DFT results

Task: estimate the r²SCAN+rVV10 result for beryllium- and oxygen-doped cubic rocksalt Al₀.₇₅Sc₀.₂₅N (2.08% of cation sites and 2.08% of anion sites, respectively) (fully relaxed, single Al₃₅Sc₁₂BeN₄₇O SQS).
Answer: effective coordination number of N 5.7, mean bond length of N 2.064 Å, effective coordination number of O 5.0 and mean bond length of O 2.129 Å

Q: What does r²SCAN+rVV10 give for rock salt GaN with Be on 16.7% of the cation sites and Zr on 16.7% of the cation sites (stress-free, one quasi-random Ga32Be8Zr8N48 cell)?
A: The effective coordination number of N is 4.1 and the mean bond length of N is 1.988 Å.

Task: estimate the r²SCAN+rVV10 result for Mg/Hf co-substituted GaN in the layered hexagonal phase, kept flat, with cation-site fractions of 8.33% and 8.33%, respectively (epitaxially strained to the (0001) plane of the wurtzite phase at 0% biaxial strain, single Ga₄₀Mg₄Hf₄N₄₈ SQS).
Answer: effective coordination number of N 3.2 and mean bond length of N 1.879 Å